Relaxed structures from a DFT study of these cases:
- Pt in place of one N atom in the top plane of the TiN(100) surface
- Pt in place of one N atom 2.1 Å below the TiN(100) surface
- Pt in place of one N atom 4.3 Å below the TiN(100) surface

They can include metastable forms, forms that only their symmetry keeps from distorting, and reference structures, such as a clean host or a free molecule. Many lattices were held, and may come from another functional. Learned potentials proposed many of the starting structures, and made any amorphous part.

A slab (47 N, 1 Pt and 48 Ti atoms), relaxed in rev-vdW-DF2 with the first 32 atoms held:
96
Lattice="8.4645 0 0 0 8.4645 0 0 0 24.1" pbc="T T F"
N 0 0 5.5
Ti 2.116 0 5.5
N 4.232 0 5.5
Ti 6.348 0 5.5
Ti 0 2.116 5.5
N 2.116 2.116 5.5
Ti 4.232 2.116 5.5
N 6.348 2.116 5.5
N 0 4.232 5.5
Ti 2.116 4.232 5.5
N 4.232 4.232 5.5
Ti 6.348 4.232 5.5
Ti 0 6.348 5.5
N 2.116 6.348 5.5
Ti 4.232 6.348 5.5
N 6.348 6.348 5.5
Ti 0 0 7.616
N 2.116 0 7.616
Ti 4.232 0 7.616
N 6.348 0 7.616
N 0 2.116 7.616
Ti 2.116 2.116 7.616
N 4.232 2.116 7.616
Ti 6.348 2.116 7.616
Ti 0 4.232 7.616
N 2.116 4.232 7.616
Ti 4.232 4.232 7.616
N 6.348 4.232 7.616
N 0 6.348 7.616
Ti 2.116 6.348 7.616
N 4.232 6.348 7.616
Ti 6.348 6.348 7.616
N 0 0 9.735
N 4.232 0 9.735
Ti 0 2.116 9.718
N 2.116 2.116 9.735
Ti 4.232 2.116 9.718
N 6.348 2.116 9.735
N 0 4.232 9.735
Ti 2.115 4.234 9.723
N 4.232 4.232 9.735
Ti 6.35 4.234 9.723
Ti 0 6.348 9.738
N 2.116 6.348 9.735
Ti 4.232 6.348 9.718
N 6.348 6.348 9.735
Ti 2.115 8.463 9.723
Ti 6.35 8.463 9.723
N 2.117 0.001 11.816
N 6.347 0.001 11.816
N 0 2.116 11.812
N 4.232 2.116 11.799
N 2.117 4.231 11.816
N 6.347 4.231 11.816
N 0 6.348 11.829
N 4.232 6.348 11.812
Ti 0 0.006 11.865
Ti 4.232 0.015 11.858
Ti 2.131 2.116 11.859
Ti 6.334 2.116 11.858
Ti 0 4.226 11.865
Ti 4.232 4.218 11.859
Ti 2.122 6.348 11.865
Ti 6.342 6.348 11.865
Ti 0 2.116 13.898
Ti 4.232 2.116 13.883
Ti 2.081 4.268 13.921
Ti 6.384 4.268 13.921
Ti 0 6.348 13.851
Ti 4.232 6.348 13.898
Ti 2.08 8.429 13.921
Ti 6.384 8.429 13.921
N 0 0.001 13.99
N 4.232 0.007 13.956
N 2.123 2.116 13.956
N 6.342 2.116 13.956
N 0 4.231 13.99
N 4.232 4.226 13.956
N 2.117 6.348 13.99
N 6.347 6.348 13.99
Ti 4.232 0.042 15.923
Ti 2.159 2.116 15.923
Ti 6.306 2.116 15.923
Ti 4.232 4.19 15.923
Ti 0 0.119 15.991
Ti 0 4.113 15.991
Ti 2.235 6.348 15.991
Ti 6.229 6.348 15.991
N 2.124 0.008 16.094
N 6.341 0.008 16.093
N 0 2.116 16.115
N 4.232 2.116 16.1
N 2.124 4.224 16.093
N 6.341 4.224 16.093
N 4.232 6.348 16.115
Pt 0 6.348 17.388

A slab (47 N, 1 Pt and 48 Ti atoms), relaxed in rev-vdW-DF2 with the first 32 atoms held:
96
Lattice="8.4645 0 0 0 8.4645 0 0 0 24.1" pbc="T T F"
N 0 0 5.5
Ti 2.116 0 5.5
N 4.232 0 5.5
Ti 6.348 0 5.5
Ti 0 2.116 5.5
N 2.116 2.116 5.5
Ti 4.232 2.116 5.5
N 6.348 2.116 5.5
N 0 4.232 5.5
Ti 2.116 4.232 5.5
N 4.232 4.232 5.5
Ti 6.348 4.232 5.5
Ti 0 6.348 5.5
N 2.116 6.348 5.5
Ti 4.232 6.348 5.5
N 6.348 6.348 5.5
Ti 0 0 7.616
N 2.116 0 7.616
Ti 4.232 0 7.616
N 6.348 0 7.616
N 0 2.116 7.616
Ti 2.116 2.116 7.616
N 4.232 2.116 7.616
Ti 6.348 2.116 7.616
Ti 0 4.232 7.616
N 2.116 4.232 7.616
Ti 4.232 4.232 7.616
N 6.348 4.232 7.616
N 0 6.348 7.616
Ti 2.116 6.348 7.616
N 4.232 6.348 7.616
Ti 6.348 6.348 7.616
Ti 2.116 -0.001 9.749
N 4.234 0.001 9.741
Ti 6.348 0.011 9.722
N 8.463 0.002 9.741
N 2.116 2.116 9.731
Ti 4.243 2.116 9.722
N 6.348 2.116 9.742
Ti 8.454 2.116 9.722
Ti 2.116 4.233 9.75
N 4.234 4.231 9.741
Ti 6.348 4.221 9.722
N 8.463 4.231 9.741
Ti 0.001 6.348 9.75
N 2.116 6.348 9.713
Ti 4.231 6.348 9.749
N 6.348 6.348 9.731
N 2.116 0.002 11.83
N 6.349 0.006 11.824
Ti 2.117 2.116 11.827
N 4.238 2.116 11.824
N 8.459 2.116 11.824
N 2.116 4.23 11.83
N 6.348 4.226 11.824
Ti 2.117 6.348 11.757
N 4.235 6.349 11.83
Ti 6.348 6.348 11.827
N 8.463 6.349 11.83
Ti 6.348 2.116 11.876
Ti 0.004 4.236 11.877
Ti 4.228 4.237 11.877
Ti 0.004 8.461 11.877
Ti 4.228 8.46 11.877
Ti 2.115 0.157 13.855
Ti 2.115 4.075 13.855
Ti 4.391 6.348 13.856
Ti 8.31 6.348 13.853
N 4.24 0.008 14.005
Ti 6.349 0.013 13.957
N 8.457 0.008 14.005
N 2.116 2.116 14.02
Ti 4.245 2.116 13.957
N 6.348 2.116 13.998
Ti 8.451 2.116 13.957
N 4.24 4.224 14.005
Ti 6.349 4.219 13.957
N 8.457 4.224 14.005
N 6.35 6.348 14.019
Pt 2.118 6.348 14.65
Ti 6.346 2.116 15.984
Ti 0.047 4.277 16.017
Ti 4.184 4.283 16.015
Ti 0.048 8.42 16.017
Ti 4.184 8.414 16.015
N 6.347 0.014 16.123
Ti 2.117 2.116 16.059
N 4.246 2.116 16.123
N 8.449 2.116 16.124
N 6.347 4.217 16.123
Ti 6.352 6.348 16.059
N 2.115 0.055 16.433
N 2.115 4.178 16.434
N 4.288 6.348 16.427
N 8.411 6.348 16.44
Ti 2.102 6.346 16.924

A slab (47 N, 1 Pt and 48 Ti atoms), relaxed in rev-vdW-DF2 with the first 32 atoms held:
96
Lattice="8.4645 0 0 0 8.4645 0 0 0 24.1" pbc="T T F"
N 0 0 5.5
Ti 2.116 0 5.5
N 4.232 0 5.5
Ti 6.348 0 5.5
Ti 0 2.116 5.5
N 2.116 2.116 5.5
Ti 4.232 2.116 5.5
N 6.348 2.116 5.5
N 0 4.232 5.5
Ti 2.116 4.232 5.5
N 4.232 4.232 5.5
Ti 6.348 4.232 5.5
Ti 0 6.348 5.5
N 2.116 6.348 5.5
Ti 4.232 6.348 5.5
N 6.348 6.348 5.5
Ti 0 0 7.616
N 2.116 0 7.616
Ti 4.232 0 7.616
N 6.348 0 7.616
N 0 2.116 7.616
Ti 2.116 2.116 7.616
N 4.232 2.116 7.616
Ti 6.348 2.116 7.616
Ti 0 4.232 7.616
N 2.116 4.232 7.616
Ti 4.232 4.232 7.616
N 6.348 4.232 7.616
N 0 6.348 7.616
Ti 2.116 6.348 7.616
N 4.232 6.348 7.616
Ti 6.348 6.348 7.616
Ti 4.232 2.116 9.554
Ti 0 2.116 9.694
N 2.101 2.116 9.746
N 6.363 2.116 9.746
N 4.232 4.247 9.746
Ti 0 6.349 9.722
Ti 4.232 6.348 9.694
N 4.232 8.45 9.746
Ti 2.124 0.008 9.759
Ti 6.341 0.008 9.759
N 0 4.235 9.764
Ti 2.124 4.225 9.759
Ti 6.341 4.225 9.759
N 2.114 6.348 9.764
N 6.351 6.348 9.764
N 0 8.462 9.764
N 0 2.116 11.87
Ti 1.897 2.116 11.916
Pt 4.232 2.116 11.944
Ti 6.568 2.116 11.916
N 2.101 4.247 11.88
N 6.363 4.247 11.88
Ti 0 4.278 11.92
Ti 4.232 4.451 11.917
N 0 6.348 11.86
Ti 2.07 6.349 11.92
N 4.232 6.348 11.869
Ti 6.394 6.349 11.92
Ti 4.232 8.245 11.916
Ti 0 8.418 11.92
N 2.101 8.45 11.88
N 6.363 8.45 11.88
Ti 2.154 0.038 13.993
Ti 6.311 0.038 13.993
Ti 2.154 4.195 13.993
Ti 6.311 4.195 13.993
Ti 0 6.348 14.004
Ti 0 2.116 14.074
N 2.102 2.116 14.091
N 6.363 2.116 14.091
N 0 4.239 14.05
N 4.232 4.247 14.091
N 2.109 6.348 14.05
Ti 4.232 6.348 14.074
N 6.355 6.348 14.05
N 0 8.458 14.05
N 4.232 8.45 14.091
Ti 4.232 2.116 14.342
Ti 0 4.265 16.029
Ti 2.084 6.349 16.029
Ti 6.381 6.349 16.029
Ti 0 8.432 16.029
Ti 2.085 2.116 16.107
Ti 6.38 2.116 16.107
Ti 4.232 4.264 16.107
Ti 4.232 8.433 16.107
N 0 2.116 16.221
N 2.107 4.241 16.218
N 6.358 4.241 16.218
N 0 6.349 16.198
N 4.232 6.348 16.221
N 2.107 8.455 16.218
N 6.357 8.455 16.218
N 4.232 2.116 16.378
